HSE06-D3(BJ)//r2SCAN+rVV10 gives the reaction O-H* + Mo(PhEt)2 → O-Mo(PhEt)(PhEt·H)* (Mo(PhEt)2 = bis(ethylbenzene)molybdenum) at a full inhibitor layer of bis(dimethylamino)dimethylsilane (bound by SiMe2(NMe2)2 + H* → SiC4H12N* + C2H7N; 2.1 per nm²) on amorphous SiO2 with 4.1 OH per nm² (1.45 nm² cell) (remark: not checked against measurements; one patch of a glass that a learned potential made; the slab has a lower form) an apparent activation energy relative to the separated reactants of 1.86 eV, an activation barrier relative to the adsorbed state of 2.63 eV, an E$_{TS}$(inhibited) − E$_{TS}$(uninhibited), each at its best site of 1.96 eV and a reaction energy to the adsorbed products, relative to the separated reactants of 0.90 eV.
optB88-vdW//r2SCAN+rVV10 predicts that the reaction [C5H7O2]* + Ru(EtCp)(dmpd) → dmpd* + [C5H7O2]Ru(EtCp) (Ru(EtCp)(dmpd) = (2,4-dimethylpentadienyl)(ethylcyclopentadienyl)ruthenium) at a full inhibitor layer of acetylacetone (enol) (bound by Hacac + NH2* → C5H7O2* + NH3; 3.4 per nm²), less one molecule per cell, on amorphous Si$_{3}$N$_{4}$ with 4.3 NH$_{2}$ and 4.3 NH per 100 Å² of surface (1.16 nm² cell) (remark: not checked against measurements; from a constrained structure, not a true saddle; its edge-sharing tetrahedra may be unusually reactive; one patch of a glass that a learned potential made; the slab has a lower form) has an apparent activation energy relative to the separated reactants of 5.91 eV.
optB88-vdW//r2SCAN+rVV10 predicts that the reaction MoO2Cl2 → MoOCl2* + O* at a full inhibitor layer of pyridine (bound by pyridine → pyridine*; 2.5 per nm²) on pristine Ru(0001) (1.57 nm² cell) (remark: not checked against measurements) has an apparent activation energy relative to the separated reactants of 0.00 eV, an activation barrier relative to the adsorbed state of 1.93 eV, an E$_{TS}$(inhibited) − E$_{TS}$(uninhibited), each at its best site of 2.47 eV and a reaction energy to the adsorbed products, relative to the separated reactants of -0.96 eV.